Calculated properties

tetragonal AuGaTe<sub>2</sub> in I-42d was studied in AM05, where its formation energy equals -0.11 eV/atom. Cu3TaSe3Te in R3m was studied in r2SCAN, where its formation energy equals -0.53 eV/atom. Within PBEsol, orthorhombic ZnSiPSb in I2<sub>1</sub>2<sub>1</sub>2<sub>1</sub> is found to have a formation energy of -0.06 eV/atom. cubic Mg<sub>4</sub>Au<sub>4</sub>Al<sub>3</sub>Ga in P-43m was studied in PET-OMAD-S (machine-learned potential), where its formation energy equals -0.41 eV/atom. Within HSE06, tetragonal HfTiNbGe in P4mm is found to have a formation energy of -0.37 eV/atom. Within PBEsol, tetragonal Mg<sub>4</sub>RhCu in I422 is found to have a formation energy of -0.26 eV/atom. Within PET-OMat-S (machine-learned potential), tetragonal Ti<sub>5</sub>Fe in P4/mmm is found to have a formation energy of -0.10 eV/atom. Within PET-OMat-S (machine-learned potential), cubic NbAgCo<sub>4</sub> in F-43m is found to have a formation energy of 0.02 eV/atom. Within r²SCAN-L, orthorhombic Pt<sub>3</sub>Zn in Cmmm is found to have a formation energy of -0.33 eV/atom. Within LDA, monoclinic Sn<sub>2</sub>Ge<sub>2</sub>STe<sub>2</sub>Se in Pm is found to have a formation energy of -0.24 eV/atom. Ti4AuAsN2 in P-6m2 was studied in HSE06 (remark: doubtful: it includes the strain energy of another functional's geometry), where its formation energy equals -1.27 eV/atom. Within LDA, tetragonal CuIn<sub>3</sub>Sb<sub>2</sub>S<sub>2</sub> in P-4m2 is found to have a formation energy of -0.26 eV/atom. Within rVV10, Ta2W4Mo in R-3m is found to have a formation energy of -0.11 eV/atom. Within PBEsol, cubic ZrAuCuIn in F-43m is found to have a formation energy of -0.37 eV/atom. tetragonal Sr<sub>2</sub>Ir<sub>2</sub>GaGe in P4mm was studied in optB88-vdW, where its formation energy equals -0.53 eV/atom. In the lab, CoAs (Pnma) shows a formation enthalpy of -40.6 kJ/mol (298.15 K). orthorhombic CoAs in Pnma was studied in LDA, where its formation energy equals -0.43 eV/atom. Within PET-OMat-S (machine-learned potential), hexagonal Ti<sub>6</sub>RhTe<sub>2</sub> in P-62m is found to have a formation energy of -0.47 eV/atom. monoclinic BaCaCu<sub>2</sub>AsP in C2/m was studied in MACE-MPA-0 (machine-learned potential), where its formation energy equals -0.79 eV/atom. Within LDA, trigonal CaBe<sub>5</sub>As<sub>4</sub> in P-3m1 is found to have a formation energy of -0.30 eV/atom. Within PET-MAD-S 1.6 (machine-learned potential), MgZn3SeTe3 in R3m is found to have a formation energy of -0.80 eV/atom. trigonal La<sub>3</sub>LuO<sub>6</sub> in P3m1 was studied in MACE-MPA-0 (machine-learned potential), where its formation energy equals -3.59 eV/atom. SbBPAs in Pmm2 was studied in PET-OMat-S (machine-learned potential), where its formation energy equals 0.09 eV/atom. orthorhombic TaVMo<sub>2</sub> in Cmmm was studied in optB88-vdW (remark: doubtful: it includes the strain energy of another functional's geometry), where its formation energy equals -0.10 eV/atom. Within PET-MAD-S 1.6 (machine-learned potential), Au2AgIn in P4/mmm is found to have a formation energy of -0.13 eV/atom.